According to r2SCAN, TiPt₆Sb (space group R3̄m) has an atomic volume of 15.9 Å³/atom.
At the r2SCAN level, Ti₃GeN₂ (space group P6₃/mmc) shows a modulus of rigidity (G) of 125 GPa and a modulus of elasticity in tension of 313 GPa.
According to HSE06, Bi₁₂MnGa₁₁O₄₈ (space group Cmmm) has a net magnetization of 0.06 μ_B/atom.
According to HSE06, CaCd₅As₂Cl₆ (space group P3̄m1) has a calculated energy band gap of 2.89 eV.